Computed values

Within rev-vdW-DF2, a Co(CH2CHCH2)(CO)3 adsorbate on Si-terminated CoSi2(111) bearing 8.1 H atoms nm⁻² (in-plane cell area 1.49 nm²) (remark: the layer has a lower arrangement that the search missed) is found to have a shortest Co-Si distance (adsorbate Co, surface Si) of 2.46 angstrom, a shortest C-Si distance (adsorbate C, surface Si) of 1.94 angstrom, a largest Co-C bond length inside the adsorbate of 2.20 angstrom, a longest carbon-carbon bond length in the adsorbate of 1.50 angstrom and a largest C-O bond length inside the adsorbate of 1.19 angstrom. The Si_Hf–Al_Hf complex in o-hafnium oxide (Pca2_1) (charge 0, spin 1/2, about C1 symmetry, nucleus: Al with 5 O at 1.86 to 1.95 Å, part of the defect, 1.95 Å from the atom with the most spin) was studied in HSE06 (remark: a lower, rearranged state exists; the electron may be partly the host's own; the isotropic part lacks core polarization), where its ²⁷Al principal hyperfine constant Aii (smallest in magnitude) equals -24.7 MHz, its principal ²⁷Al hyperfine coupling of second-largest magnitude equals -27.2 MHz and its principal ²⁷Al hyperfine coupling of largest magnitude equals -27.3 MHz. The H_i–V_S complex in zinc blende ZnS (F-43m) (in the q = -1 charge state) was studied in r2SCAN (remark: the vacancy's electrons may be shared out unevenly), where its Zn Bader charge (mean of 2 atoms, 1.9 Å from defect centre) equals 0.92 e, its Zn Bader charge (mean of 2 atoms, 2.4 Å from defect centre) equals 0.52 e, its S Bader charge (mean of 3 atoms, 3.4 Å from defect centre) equals -0.94 e, its S Bader charge (one atom, 3.5 Å from the defect center) equals -0.94 e, its S Bader charge (mean of 2 atoms, 3.6 Å from defect centre) equals -0.94 e and its S Bader charge (mean of 2 atoms, 3.7 Å from defect centre) equals -0.94 e. An O atom (bonded to 1 Si at 1.66 Å and 2 Al at 1.79 to 1.93 Å; 3.3 Å from the defect's centre; 0.2 Å into the amorphous Al2O3 from the interface) at an O vacancy with added 2 H (charge 0; 0.8 Å into the amorphous Al2O3 from the interface) in a stack of amorphous Al2O3 on amorphous SiO2 was studied in HSE06 (remark: one small model of the interface), where its ground-state IAO charge of O equals -0.90 e. Within PBEsol, the band of the Mo-O stretch of O bonded to Mo (one mode per cell) at the reacting site after the step O-H* + MoO2Cl2 → O-MoO2Cl* + HCl on hydroxylated hexagonal La2O3(0001), with 10.0 OH per nm² (1.2 nm² cell) (remark: not checked against measurements; one of several forms of this termination; the product may have lower forms) is found to have an infrared band strength per cell for out-of-plane polarisation of 45 km/mol. Within r²SCAN+rVV10, one H2 molecule in GeSe2 in non-crystalline form (at one cell's bottleneck, in a ring of 10 Ge and 10 Se atoms, centred 2.5 Å from the nearest atom of the undisturbed glass, closest contact H to Se 2.54 Å) (remark: not checked against measurements; a learned potential made the glass) is found to have a permeation activation energy EP (maximum along the most favorable pathway through the glass, measured from the free gas) of 0.19 eV, an energy barrier for diffusion along the easiest path through the glass (highest point minus lowest-energy site) of 0.30 eV and a ZPE-corrected minus uncorrected permeation barrier of 0.08 eV. Within r²SCAN+rVV10, a surface Cl atom (bonded to C of the adsorbate; 0.8 Å above the adsorbate-free surface's top heavy atom) beside reacted CF2 (turned into CClF2 (with Cl from the slab, on Si)) on Si(111), with one Cl on each top Si atom (coverage 0.87 per nm²) (remark: other products may be lower) is found to have a Cl(surface)-C(adsorbate) bond distance of 1.76 angstrom. Within HSE06 on r²SCAN geometries, substitutional Te on the As site at the As-core vacancy-type Frank partial in gallium arsenide (F-43m) (1/3⟨111⟩ partial dislocation, line along ⟨110⟩, fault in the (111) plane, core configuration of lowest energy found, periodic images of the defect 16.0 Å apart along the line) (remark: not checked against measurements; includes the potential of a charged line, which depends on the cell) is found to have a charge transition level ε(+1/-1) at the dislocation core, relative to the bulk VBM of 0.82 eV.